DFT results

beta-tungsten, substitutional lead atom (12-fold site), on 1 of 32 sublattice sites | MACE-MPA-0 (machine-learned potential) | substitution energy E$_{sub}$ 2.7 eV
TiMnPtAl (F-43m, no. 216), vanadium dopant on a titanium site, on 1 of 8 sublattice sites | DFT-r2SCAN | substitution energy E$_{sub}$ 1.3 eV
MgHfIr$_{2}$ (P4/mmm, no. 123), zinc dopant on a magnesium site, on 1 of 8 sublattice sites | DFT (LDA) (remark: doubtful: it includes the strain energy of another functional's geometry) | substitution energy E$_{sub}$ 0.4 eV
Ga$_{2}$AlN$_{3}$ (P31m, no. 157), silicon dopant on a gallium site (site 1 of 2), on 1 of 12 sublattice sites | vdW-DF2 (remark: doubtful: it includes the strain energy of another functional's geometry) | substitution energy E$_{sub}$ 0.4 eV
BSi$_{2}$P (I-42d, no. 122), arsenic dopant on a phosphorus site, on 1 of 16 sublattice sites | r2SCAN+D3(BJ)-ATM | substitution energy E$_{sub}$ 0.5 eV
Ba$_{4}$As$_{2}$ClI (P2/m, no. 10), bromine dopant on a chlorine site, on 1 of 4 sublattice sites | r2SCAN+rVV10 | substitution energy E$_{sub}$ 0.2 eV
LuTaO$_{4}$ (lutetium tantalate) (P2/c, no. 13), iridium dopant on a lutetium site, on 1 of 4 sublattice sites | r2SCAN-L (remark: doubtful: it includes the strain energy of another functional's geometry) | substitution energy E$_{sub}$ 8.9 eV
ScInGaN$_{3}$ (Cc, no. 9), titanium dopant on a scandium site, on 1 of 6 sublattice sites | DFT-r2SCAN | substitution energy E$_{sub}$ 1.4 eV
MgCd$_{4}$S$_{2}$Se$_{3}$ (Cm, no. 8), phosphorus dopant on a sulfur site (next to 4 Cd), on 1 of 6 sublattice sites | r2SCAN+D4 | substitution energy E$_{sub}$ 2.6 eV
PdGeS$_{3}$, gold dopant on a palladium site in a sheet, on 1 of 4 sublattice sites | DFT-PBEsol (remark: doubtful: a reported test of magnetic order or of stability may not show what is said of it) | substitution energy E$_{sub}$ 0.7 eV
Ga$_{8}$Te$_{3}$Se$_{3}$S$_{2}$ (Cm, no. 8), cadmium dopant on a gallium site (site 4 of 8), on 1 of 16 sublattice sites | r2SCAN+D3(BJ) | substitution energy E$_{sub}$ 0.7 eV
PdRuF$_{6}$ (R-3, no. 148), iron dopant on a ruthenium site, on 1 of 4 sublattice sites | DFT-r2SCAN (remark: doubtful: the run may have ended in a false, metastable or unconverged electronic or spin state) | substitution energy E$_{sub}$ -2.5 eV
MgCd$_{6}$Se$_{3}$Te$_{4}$ (R3m, no. 160), bismuth dopant on a cadmium site (site 5 of 6), on 1 of 18 sublattice sites | SevenNet-0 (machine-learned potential) | substitution energy E$_{sub}$ 0.9 eV
BaScCuSe$_{3}$ (Cmcm, no. 63), iodine dopant on a selenium site (4-fold site), on 1 of 18 sublattice sites | SOGGA11 | substitution energy E$_{sub}$ 1.6 eV
U$_{2}$N$_{2}$Te (I4/mmm, no. 139), carbon dopant on a nitrogen site, on 1 of 10 sublattice sites | DFT-PBEsol | substitution energy E$_{sub}$ 2.7 eV
trirutile MgBi$_{2}$O$_{6}$, gold dopant on a magnesium site, on 1 of 4 sublattice sites | r2SCAN+rVV10 | substitution energy E$_{sub}$ 7.2 eV
CdP$_{2}$ (cadmium diphosphide) (Pna2$_{1}$, no. 33), boron dopant on a phosphorus site (site 2 of 2), on 1 of 16 sublattice sites | DFT-HSE06 | substitution energy E$_{sub}$ 2.1 eV
YVO$_{4}$ (yttrium orthovanadate) (I4$_{1}$/amd, no. 141), lutetium dopant on an yttrium site, on 1 of 6 sublattice sites | optB88-vdW (remark: doubtful: it includes the strain energy of another functional's geometry) | substitution energy E$_{sub}$ 0.4 eV
chalcopyrite copper gallium sulfide, platinum dopant on a gallium site, on 1 of 8 sublattice sites | DFT-PBEsol | substitution energy E$_{sub}$ 2.4 eV
MnP-type tungsten phosphide (Pnma, no. 62), bromine dopant on a phosphorus site, on 1 of 16 sublattice sites | DFT-PBEsol | substitution energy E$_{sub}$ 3.8 eV
Hf2MoRu (P4/mmm), Ni substituting for Ru, 1 in 8 | DFT-PBEsol | substitution energy E$_{sub}$ 0.6 eV
Au3Ag7Ga (P3), Cd substituting for Ag (next to 7 Ag, 2 Au and 2 Ga), 1 in 21 | OFR2 (remark: doubtful: it includes the strain energy of another functional's geometry) | substitution energy E$_{sub}$ -0.1 eV
CaHf4S8 (R-3m), Zr substituting for Hf (site 1 of 2), 1 in 8 | r2SCAN+rVV10 | substitution energy E$_{sub}$ -0.2 eV
ordered Sn$_{0.5}$Ge$_{0.5}$ (Cm, no. 8), arsenic dopant on a germanium site (next to 2 Ge and 2 Sn), on 1 of 18 sublattice sites | r2SCAN+SOC (remark: doubtful: it includes the strain energy of another functional's geometry) | substitution energy E$_{sub}$ 0.2 eV
MgYRh (Pnma, no. 62), aluminum dopant on a magnesium site, on 1 of 8 sublattice sites | optB88-vdW (remark: doubtful: it includes the strain energy of another functional's geometry) | substitution energy E$_{sub}$ -1.0 eV
ZrNbV$_{2}$Ge$_{2}$ (P4mm, no. 99), hafnium dopant on a niobium site, on 1 of 4 sublattice sites | DFT-r2SCAN | substitution energy E$_{sub}$ -0.5 eV
Ca$_{2}$Pd$_{4}$SnSi$_{3}$ (P-4m2, no. 115), indium dopant on a tin site, on 1 of 4 sublattice sites | DFT-PBEsol | substitution energy E$_{sub}$ 0.2 eV
KMgTlSiTe4 (I222), Ag substituting for Mg, 1 in 4 | mBEEF (remark: doubtful: it includes the strain energy of another functional's geometry) | substitution energy E$_{sub}$ 2.3 eV
Ca$_{3}$Cu$_{3}$Zn$_{8}$ (C2/m, no. 12), gallium dopant on a zinc site (5-fold site), on 1 of 16 sublattice sites | PET-OMat-S (machine-learned potential) | substitution energy E$_{sub}$ -0.2 eV
Cs$_{2}$KIrO$_{6}$ (Fm-3m, no. 225), sulfur dopant on an oxygen site, on 1 of 24 sublattice sites | SevenNet-l3i5 (machine-learned potential) | substitution energy E$_{sub}$ 0.7 eV
LiNi$_{2}$P$_{2}$ (I4/mmm, no. 139), cadmium dopant on a lithium site, on 1 of 5 sublattice sites | DFT-HSE06 (remark: doubtful: it includes the strain energy of another functional's geometry) | substitution energy E$_{sub}$ 1.6 eV
ScCu$_{4}$In$_{3}$O$_{8}$ (P2/m, no. 10), phosphorus dopant on an oxygen site (site 2 of 4), on 1 of 16 sublattice sites | DFT-HSE06 (remark: doubtful: it includes the strain energy of another functional's geometry) | substitution energy E$_{sub}$ 5.5 eV